Crystal & Case & Method & Remark & Result \\
\hline
Si(100)(2×1) with two H atoms per dimer (one on each Si) & etch step (*Si)2(*SiH)Si(NH2) + HF(g) → (*Si)2SiF(NH2) + *SiH2 (HF breaking the Si-Si dimer bond), 1.18 nm² surface cell & transition-state theory on HSE06-D3(BJ)//r2SCAN+rVV10 with a ωB97M-V cluster correction & r2SCAN+rVV10 missed its lab check on barriers & log10 of the reaction rate per free site in s⁻¹ from the gas phase at 1 Torr and 25 °C -17.2; log10 of the reaction rate per free site in s⁻¹ from the gas phase at 1 Torr and 250 °C -8.5; log10 of the reaction rate per free site in s⁻¹ from the gas phase at 1 Torr and 600 °C -3.8; base-10 logarithm of the first-order rate constant in s⁻¹ for reaction of the adsorbed reactant at 25 °C -14.2; base-10 logarithm of the first-order rate constant in s⁻¹ for reaction of the adsorbed reactant at 250 °C -2.3; base-10 logarithm of the first-order rate constant in s⁻¹ for reaction of the adsorbed reactant at 600 °C 4.0 \\
hydroxylated α-cristobalite SiO$_2$(101) with 4.9 single silanols per nm² & etch step (*O)2(*S)SiF + HCl(g) → (*O)(*S)SiClF + *OH (HCl breaking the Si-O back bond; S in place of one of the site's O neighbours), 1.63 nm² surface cell & transition-state theory on ωB97M-V//r2SCAN+rVV10 & r2SCAN+rVV10 missed its lab check on barriers & log10 of the reaction rate per free site (s⁻¹) from the gas at 1 Torr and 25 °C -19.7; log10 of the reaction rate per free site (s⁻¹) from the gas at 1 Torr and 250 °C -10.2; log10 of the reaction rate per free site (s⁻¹) from the gas at 1 Torr and 600 °C -5.1; log10 of the first-order rate constant in s⁻¹ for reaction of the adsorbed reactant at 25 °C -13.6; log10 of the first-order rate constant in s⁻¹ for reaction of the adsorbed reactant at 250 °C -2.6 \\